{"formula": "reduced-density amorphous InGaZnO4 (ρ = 5.24 g cm⁻³)", "case": "O atom (bonded to 3 In and 1 Zn; 3.38 Å from the defect) at an O vacancy (charge 0; the missing O was bonded to 2 Ga and 1 Zn; nearest metals Ga at 1.5 Å, Ga at 1.6 Å, Zn at 1.9 Å, Zn at 3.1 Å and Ga at 3.7 Å)", "xc": "r2SCAN", "remark": "not checked against measurements; a learned potential made the glass; with the core hole its sign may differ", "ΔE_B(O 1s, initial state) with respect to the pristine-film O average [eV]": 0.18, "change in the atom's initial-state O 1s binding energy on introducing the defect [eV]": 0.01}